Calculated properties

* Mg2MnWO6 in R3, start: HSE06: G₀W₀@HSE06 HSE06+G0W0 band gap 3.90 eV, spin-conserving E$_{g}$^dir (G0W0/HSE06) 3.95 eV, spin splitting of the conduction band edge (HSE06+G0W0) 0.00 eV, splitting between majority- and minority-spin valence band edges in HSE06-based G0W0 0.00 eV
* cesium tetrafluoromanganate(II) in I4/mmm, start: HSE06: G₀W₀@HSE06 HSE06+G0W0 band gap 7.37 eV, spin-conserving E$_{g}$^dir (G0W0/HSE06) 7.45 eV, spin splitting of the conduction band edge (HSE06+G0W0) 0.00 eV, splitting between majority- and minority-spin valence band edges in HSE06-based G0W0 0.00 eV
* K2NiF4-type dirubidium manganese tetrafluoride, start: HSE06: G₀W₀@HSE06 HSE06+G0W0 band gap 7.33 eV, spin-conserving E$_{g}$^dir (G0W0/HSE06) 7.42 eV, spin splitting of the conduction band edge (HSE06+G0W0) 0.00 eV, splitting between majority- and minority-spin valence band edges in HSE06-based G0W0 0.00 eV